With MGGAC, we obtain for Mg2HfZrN4 [P2/m] (+2% biaxial strain in the (001) plane) an electron effective mass m* of 0.40 mₑ.
Calculations on Cs2SiH6 [Fm-3m] (-2% uniaxial deformation along [001]) with DFT-LDA yield an electron effective mass m* of 0.41 mₑ.
Calculations on GeAt2 [P63mc] (lattice fixed to that of SnAt2) with GAM yield an electron effective mass m* of 0.23 mₑ.
Calculations on ordered BaI1.5Br0.5 [P-3m1] with DFT (PBEsol) (remark: doubtful: two programs disagree under PBEsol) yield an electron effective mass m* of 0.40 mₑ.
Calculations on C8H6CrO4 [P-1] with DFT (r2SCAN) (remark: doubtful) yield an electron effective mass m* of 8.56 mₑ.
Calculations on NiTa2Cl12 [P-1] with rVV10 (remark: doubtful) yield an electron effective mass m* of 4.24 mₑ.
Calculations on a 2D slab of C3NH5Br with SCAN (remark: doubtful) yield an electron effective mass m* of 8.27 mₑ.
Calculations on Ga2Te5 [I4/m] (under +2.25% shear between [001] and [100]) with hybrid DFT (HSE06) (remark: doubtful) yield an electron effective mass m* of 0.20 mₑ.